Formula  Symmetry  Method  Remark  Enthalpy of formation [eV/atom]
ordered PbZnS1.5Te0.5  P3m1, trigonal  WC  -  -0.38
AuAlSrS3  Cmcm, orthorhombic  MACE-MPA-0 (machine-learned potential)  -  -0.98
ScAg2Al3  P6/mmm  HSE06  -  -0.22
BiCaS2Br  C2/m, monoclinic  PET-MAD-S 1.6+D3(BJ) (machine-learned potential)  -  -1.54
K3YNb2O8  P-3m1  LDA  doubtful: it includes the strain energy of another functional's geometry  -2.92
PbCdTeO6  P312, trigonal  AM05  doubtful: it includes the strain energy of another functional's geometry  -0.86
PtSn2NbS8  P2/m, monoclinic  LDA  -  -0.75
Rh2MgCa2  Immm, orthorhombic  SevenNet-0 (machine-learned potential)  doubtful: it relaxed to a cell whose proportions differ from the given one's by over 8%  -0.46
Al3Ni2Ta  P4/mmm, tetragonal  HSE06  doubtful: it includes the strain energy of another functional's geometry  -0.60
KCdIrH6  F-43m  PBEsol  -  -0.17
HfMnF6  P-1, triclinic  HSE06  doubtful  -3.60
AuLaSi2  R-3m, rhombohedral  PBEsol  -  -0.59